HSE06 gives rhombohedral BrK₂N₃ in R3̄m, rhombohedral a total magnetic moment per atom of 0.0 μB per atom.
r2SCAN+rVV10 predicts that trigonal SbTe in P3̄m1, trigonal has a total magnetic moment per atom of 0.0 μB per atom.
r2SCAN predicts that half-Heusler NiSbZr has a total magnetic moment per atom of 0.0 μB per atom.
r2SCAN predicts that monoclinic Ag₂Ga₂S₃Se in C2, monoclinic has a total magnetic moment per atom of 0.0 μB per atom.
r2SCAN+rVV10 predicts that orthorhombic Fe₂Te₂Y₅ in Cmcm, orthorhombic has a total magnetic moment per atom of 0.0 μB per atom.
r2SCANh gives monoclinic Bi₂₄Ga₇O₄₈Y in Cm, monoclinic a total magnetic moment per atom of 0.0 μB per atom.
HSEsol gives wurtzite-derived Mg2SbN3 in Cmc21 a total magnetic moment per atom of 0.0 μB per atom.
HSE06 gives CaBeS2 in I-42d a total magnetic moment per atom of 0.0 μB per atom.